When AlCuAgTa in P4mm is calculated with r²SCAN, the cell volume per atom is 15.2 A^3/atom.